First-principles data

| compound | symmetry | theory | result |
|---|---|---|---|
| LaYCoCu | Amm2 | r²SCAN | site-resolved magnetic moment (La) -0.15 μ_B; site-resolved magnetic moment (Y) -0.15 μ_B; site-resolved magnetic moment (Co) 1.40 μ_B |
| Y3Ga | I-4 | r²SCAN | site-resolved magnetic moment (Ga) -0.05 μ_B |
| Fr2AgAmI6 | Fm-3m | r²SCAN+rVV10 | site-resolved magnetic moment (Ag) -0.06 μ_B; site-resolved magnetic moment (Am) 6.18 μ_B; site-resolved magnetic moment (I) -0.05 μ_B |
| CmCr2B6 | Immm | r²SCAN | Cm magnetic moment 6.52 μ_B; site-resolved magnetic moment (Cr) -0.43 μ_B |
| CdMnO3 | R-3 | r²SCAN+U | site-resolved magnetic moment (Mn) 2.68 μ_B; site-resolved magnetic moment (O) -0.03 μ_B |
| CeEuAgSi3 | Fmmm | r²SCAN | site-resolved magnetic moment (Ce) 0.95 μ_B |
| Hf2VMn3 | R-3m | r²SCAN | site-resolved magnetic moment (Hf) -0.60 μ_B; site-resolved magnetic moment (V) -1.82 μ_B; site-resolved magnetic moment (Mn) 2.70 μ_B |
| Sc5Ge2As | I4/mcm | r²SCAN | site-resolved magnetic moment (Ge) -0.03 μ_B; site-resolved magnetic moment (As) -0.05 μ_B |